{"compound": "TaMnNi2", "space_group": "P4/mmm", "method": "r2SCAN", "unsigned on-site spin magnetic moment (Ta, w/ SOC) [μB]": 0.46, "unsigned on-site spin magnetic moment (Mn, w/ SOC) [μB]": 2.53, "total m_s (with SOC) [μB per formula unit]": 1.91}
{"compound": "Li6TlIrO6", "space_group": "R-3m", "method": "r2SCAN", "unsigned on-site spin magnetic moment (Ir, w/ SOC) [μB]": 0.76, "unsigned on-site spin magnetic moment (O, w/ SOC) [μB]": 0.09}
{"compound": "Ti6NbBi", "space_group": "Amm2", "method": "r2SCAN", "unsigned on-site spin magnetic moment (Nb, w/ SOC) [μB]": 0.22}
{"compound": "Ti2PdAu6", "space_group": "C2/m", "method": "r2SCAN", "unsigned on-site spin magnetic moment (Ti, w/ SOC) [μB]": 0.64}
{"compound": "TaPdAu2", "space_group": "P21/m", "method": "r2SCAN", "unsigned on-site spin magnetic moment (Ta, w/ SOC) [μB]": 0.15}
{"compound": "NaPuSnCl6", "space_group": "P-31c", "method": "r2SCAN+rVV10", "unsigned on-site spin magnetic moment (Pu, w/ SOC) [μB]": 4.55, "total m_s (with SOC) [μB per formula unit]": 4.86}
{"compound": "PbEuI4", "space_group": "C2/m", "method": "r2SCAN+rVV10", "unsigned on-site spin magnetic moment (Eu, w/ SOC) [μB]": 6.89, "total m_s (with SOC) [μB per formula unit]": 6.97}
{"compound": "Y6NiSb2", "space_group": "P-62m", "method": "r2SCAN+rVV10", "unsigned on-site spin magnetic moment (Ni, w/ SOC) [μB]": 0.22, "total m_s (with SOC) [μB per formula unit]": 4.52}
{"compound": "SrCrCmZrO6", "space_group": "R3m", "method": "r2SCAN+U", "unsigned on-site spin magnetic moment (Cr, w/ SOC) [μB]": 2.36, "magnitude of the Cm spin magnetic moment with spin-orbit coupling [μB]": 6.26}
{"compound": "TlRuOCl4", "space_group": "C2/m", "method": "r2SCAN+rVV10", "unsigned on-site spin magnetic moment (Ru, w/ SOC) [μB]": 0.70}
{"compound": "Cs2NpI5Br", "space_group": "I4mm", "method": "r2SCAN+U", "unsigned on-site spin magnetic moment (Np, w/ SOC) [μB]": 2.91}
{"compound": "Na2Ca3PaS6", "space_group": "C2/m", "method": "r2SCAN", "unsigned on-site spin magnetic moment (Pa, w/ SOC) [μB]": 0.87, "total m_s (with SOC) [μB per formula unit]": 0.93}
{"compound": "PbPdNpO6", "space_group": "P-31c", "method": "r2SCAN", "unsigned on-site spin magnetic moment (Np, w/ SOC) [μB]": 0.96}
{"compound": "Nb14WFe", "space_group": "P4/mmm", "method": "r2SCAN", "unsigned on-site spin magnetic moment (Fe, w/ SOC) [μB]": 2.38, "total m_s (with SOC) [μB per formula unit]": 1.04}
{"compound": "Cs2NpBr2Cl4", "space_group": "I4/mmm", "method": "r2SCAN+rVV10", "unsigned on-site spin magnetic moment (Np, w/ SOC) [μB]": 2.73, "total m_s (with SOC) [μB per formula unit]": 2.88}
{"compound": "Cs2TlTiBr6", "space_group": "P-1", "method": "r2SCAN+U+rVV10", "unsigned on-site spin magnetic moment (Ti, w/ SOC) [μB]": 0.89, "total m_s (with SOC) [μB per formula unit]": 1.00}